Computed values

Crystal & Space group & Case & Method & Result & lab value \\
\hline
PdTl2F3I & Amm2 & - & DFT-HSE06 & density ρ 6.858 g/cm^3; mean nearest-neighbor separation 2.318 Å; unit-cell edge length a 3.997 Å; unit-cell parameter b 10.40 Å; c 8.143 Å; average distance from the Tl site to its 6 nearest neighbors 2.964 Å & - \\
AcCd2BiO6 & R3 & R3 order with 40% unlike pairs & DFT-HSE06 & density ρ 8.334 g/cm^3; mean nearest-neighbor separation 2.163 Å; unit-cell edge length a 5.931 Å; c 29.70 Å & - \\
Co2La2Ge & R-3m & - & DFT-r2SCAN & density ρ 6.352 g/cm^3; mean nearest-neighbor separation 2.588 Å; unit-cell edge length a 4.022 Å; c 26.22 Å; average distance from the Ge site to its 6 nearest neighbors 2.394 Å & - \\
AlAuSe2 & R3m & - & DFT-r2SCAN & density ρ 6.141 g/cm^3; mean nearest-neighbor separation 2.438 Å; unit-cell edge length a 4.225 Å; c 20.04 Å; average distance from the Au site to its 4 nearest neighbors 2.646 Å & - \\
BaPbCu2Se2F2 & P4mm & - & DFT-PBEsol & density ρ 7.395 g/cm^3; mean nearest-neighbor separation 2.529 Å; unit-cell edge length a 4.098 Å; c 8.925 Å; average distance from the Pb site to its 4 nearest neighbors 2.564 Å & - \\
Al2Si2O7 & P21/m & - & DFT-r2SCAN & density ρ 3.281 g/cm^3; mean nearest-neighbor separation 1.649 Å; unit-cell edge length a 4.645 Å; unit-cell parameter b 6.954 Å; c 7.283 Å; conventional-cell β 107.1 ° & Al2Si2O7 (metakaolinite): density = 2.6 g/cm³ (298 K) \\
Co2Ta2GeSi & Pmc21 & - & DFT-r2SCAN & density ρ 11.98 g/cm^3; mean nearest-neighbor separation 2.398 Å; unit-cell edge length a 3.670 Å; unit-cell parameter b 7.038 Å; c 6.228 Å; average distance from the Co site to its 4 nearest neighbors 2.328 Å & - \\
Nb2MoSi2 & P4/mbm & - & DFT-r2SCAN & density ρ 7.325 g/cm^3; mean nearest-neighbor separation 2.512 Å; unit-cell edge length a 6.587 Å; c 3.531 Å; average distance from the Nb site to its 6 nearest neighbors 2.631 Å & - \\
Mg2Sr2SiGe & Ima2 & - & DFT-r2SCAN & density ρ 3.455 g/cm^3; mean nearest-neighbor separation 2.977 Å; unit-cell edge length a 9.089 Å; unit-cell parameter b 9.089 Å; c 15.11 Å & - \\
NiRu2PtGe4 & Pm & - & DFT-r2SCAN & density ρ 10.40 g/cm^3; mean nearest-neighbor separation 2.443 Å; unit-cell edge length a 5.633 Å; unit-cell parameter b 3.257 Å; c 6.496 Å; conventional-cell β 90.11 ° & - \\
In3CuAs2S2 & P-4m2 & - & DFT-PBEsol & density ρ 5.314 g/cm^3; mean nearest-neighbor separation 2.481 Å; unit-cell edge length a 4.148 Å; c 11.30 Å; average distance from the Cu site to its 4 nearest neighbors 2.334 Å & - \\
Ni17La2 & R-3m & - & DFT-PBEsol & density ρ 8.935 g/cm^3; mean nearest-neighbor separation 2.418 Å; unit-cell edge length a 8.274 Å; c 12.00 Å; mean radius of the first coordination shell around the nickel site 2.477 Å & - \\
Ca4SSe3 & R-3m & - & DFT-r2SCAN & density ρ 3.500 g/cm^3; mean nearest-neighbor separation 2.934 Å; unit-cell edge length a 4.160 Å; c 40.78 Å; average distance from the Ca site to its 6 nearest neighbors 2.942 Å & - \\
Ir5RuMoW & Pmm2 & - & DFT-r2SCAN & density ρ 19.28 g/cm^3; mean nearest-neighbor separation 2.719 Å; unit-cell edge length a 3.857 Å; unit-cell parameter b 3.883 Å; c 7.717 Å; average distance from the W site to its 12 nearest neighbors 2.733 Å & - \\
In3Sc5 & P63/mcm & - & DFT-PBEsol & density ρ 5.121 g/cm^3; mean nearest-neighbor separation 2.952 Å; unit-cell edge length a 8.441 Å; c 5.984 Å; minimum pair distance r_min around In sites 2.943 Å & - \\
Cu2HgSnSe4 & I-4 & - & DFT-PBEsol & density ρ 6.521 g/cm^3; mean nearest-neighbor separation 2.449 Å; unit-cell edge length a 5.775 Å; c 11.64 Å; average distance from the Se site to its 4 nearest neighbors 2.513 Å & Cu2HgSnSe4 (tetragonal, I-42m): density = 6.47 g/cm³ \\
YPdP & P-6m2 & - & DFT-r2SCAN & density ρ 6.625 g/cm^3; mean nearest-neighbor separation 2.607 Å; unit-cell edge length a 4.120 Å; c 3.859 Å; average distance from the Pd site to its 3 nearest neighbors 2.379 Å & - \\
NiPd2Ta & I4/mmm & - & DFT-PBEsol & density ρ 13.42 g/cm^3; mean nearest-neighbor separation 2.673 Å; unit-cell edge length a 3.780 Å; c 7.834 Å; average distance from the Ni site to its 12 nearest neighbors 2.705 Å & - \\
C6H5NTe3 & P21/m & at 1 GPa & r²SCAN+D3(BJ) & density ρ 3.786 g/cm^3; mean nearest-neighbor separation 1.363 Å; mean radius of the first coordination shell around the tellurium site 2.054 Å & - \\
PtNi2In4 & R-3m & - & DFT-r2SCAN & density ρ 9.501 g/cm^3; mean nearest-neighbor separation 2.627 Å; unit-cell edge length a 4.157 Å; c 27.04 Å; mean radius of the first coordination shell around the indium site 2.861 Å & - \\
Zn2GeAs3 & Cm & - & DFT-r2SCAN & density ρ 5.314 g/cm^3; mean nearest-neighbor separation 2.429 Å; unit-cell edge length a 6.981 Å; unit-cell parameter b 12.06 Å; c 3.778 Å; conventional-cell β 122.7 ° & - \\
Ga3Co4Mn & P4/mmm & - & DFT-PBEsol & density ρ 9.109 g/cm^3; mean nearest-neighbor separation 2.447 Å; unit-cell edge length a 2.846 Å; c 11.25 Å; average distance from the Mn site to its 8 nearest neighbors 2.437 Å & - \\
2H delafossite GaCuO2 & - & - & DFT-PBEsol & density ρ 6.271 g/cm^3; mean nearest-neighbor separation 1.882 Å; unit-cell edge length a 2.974 Å; c 11.43 Å; average distance from the Cu site to its 2 nearest neighbors 1.845 Å & GaCuO2 (R-3m): density = 6.034 g/cm³ (X-ray) \\
RhCo3P & Pm-3m & - & DFT-PBEsol & density ρ 7.805 g/cm^3; mean nearest-neighbor separation 2.189 Å; unit-cell edge length a 4.043 Å; average distance from the P site to its 6 nearest neighbors 2.022 Å & - \\